Computed values

A C atom (bonded to O and Ru) of intact adsorbed tricarbonyl(1,3-cyclohexadiene)ruthenium on uncovered (111) face of copper (surface coverage 1.14 nm⁻²) was studied in RPBE ΔSCF on r²SCAN+rVV10 geometries (remark: not checked against measurements; at best metastable, as a reacted form is lower), where its core-level C 1s binding-energy shift (relative to C bonded to O and Ru in gaseous Ru(chd)(CO)3, after adding the adsorbate-free surface's work function) equals -1.63 eV.
Within DD-r²SCAN, a niobium substitutional on silicon in β-Si3N4 (net spin moment: 0 μB for charge -3, 1 μB for charge -4, metastable defect configuration for charge -3) (remark: one charge is never the lowest (negative U); an unsure charge correction) is found to have a transition level ε(4−/3−) measured from the VBM of 5.49 eV and a transition level ε(4−/3−) measured down from the CBM of 1.46 eV.
the aqueous cleavage of the Si-O bond of Si-OH at a corner of the cube Si8O12, whose other corners bear H (a cluster model of SiO2) by HF with H3O⁺ (reactants plus 3 explicit H2O, preformed etchant complex conc. 1 M, associative mechanism, alt. to lowest path found) was studied in ωB97M-V/SMD//B3LYP-D4 (remark: this method missed its lab check), where its Gibbs free energy barrier at 25 °C (largest rise from the reactants or any preceding minimum) equals 83.1 kJ/mol.
Within RPBE-D3//r²SCAN+rVV10, EtOH adsorbed on amorphous HfO2 with 6.7 F per nm² (non-dissociative adsorption, θ = 0.84 nm⁻²) (remark: not checked against measurements; one small patch, and a learned potential made the glass; the surface is metastable, as it has a lower form; a bond of the surface opens) is found to have an adsorbate binding energy Eb (more negative = stronger binding) of -1.31 eV.
the reaction CH3O* → HCHO* + H* on Ru(10-11) was studied in r²SCAN+rVV10//rev-vdW-DF2 (remark: not checked against measurements), where its ΔE_rxn (species adsorbed separately) equals -0.46 eV.
Al1 Ni1 in Pm-3m, No. 221 ((100) biaxial tension, equal in-plane strains, zero out-of-plane normal stress) was studied in r2SCAN (remark: not checked against measurements; in r2SCAN an instability sets in before the peak), where its ideal biaxial strength (first maximum of the true stress) equals 30.8 GPa, its biaxial engineering strain at peak stress equals 24 % and its σ_ideal/M_biaxial equals 0.160.
the reaction CHC* → CH* + C* on N-terminated ε-TaN(10-11) was studied in RPBE//rev-vdW-DF2 (remark: not checked against measurements), where its ΔE_rxn (species adsorbed separately) equals -0.05 eV.
A recoiling Si atom in Si in Fd-3m (bonded to 4 Si, 144-atom cell at 0 K, kicked along [0.33 0.32 1], 30° from pointing at a bonded neighbour, on a line that passes 1.2 Å from the Si atom 2.0 Å ahead, one trajectory after a recoil of 24.8 eV) was studied in RPBE on r²SCAN geometries (remark: not checked against measurements), where its excess potential energy ΔE_pot over the pristine lattice at the trajectory's highest-energy snapshot equals 19.43 eV.
A copper interstitial defect in α-quartz SiO2 in P3221, No. 154 (charge +2, spin 1/2, about C1 symmetry, nucleus: Si with 4 O at 1.57 to 1.69 Å, 2.76 Å from the atom with the most spin, the higher in isotropic coupling's size of 2 such) was studied in HSE06 (remark: the isotropic part lacks core polarization), where its Fermi-contact hyperfine coupling a for silicon-29 equals 3.87 MHz and its anisotropic ²⁹Si hyperfine constant b (A∥ = a + 2b) equals -0.50 MHz.
Within optB88-vdW//rev-vdW-DF2, the surface reaction Rh(CH2CHCH2)3(ads) + O(ads) → Rh(CH2CHCH2)2(CH2CHCH)(ads) + OH(ads) on Rh(111) (remark: the same calculation in rev-vdW-DF2 missed its lab check; a lower path, on which other bonds change too, may exist) is found to have a transition-state energy relative to the separately adsorbed reactants of 0.80 eV.
Sb adatom on free-standing 1L 1H-MoS2 with a MoS6 nanopore (one Mo and all six S bonded to it absent) (adatom at its binding site) was studied in r²SCAN+rVV10 (remark: this method missed its lab check), where its out-of-plane distance from the center plane of the sheet equals 0.01 angstrom.
Within RPBE, Al1 Ru1 in Pm-3m, No. 221 (under uniaxial strain perpendicular to (110), in-plane lattice parameters fixed) (remark: past the first instability in r2SCAN) is found to have a true stress at 18% tensile strain of 31.3 GPa, a true stress at 21% tensile strain of 32.6 GPa, a true stress at 24% tensile strain of 33.2 GPa, a true stress at 27% tensile strain of 33.1 GPa and a true stress at 30% tensile strain of 32.4 GPa.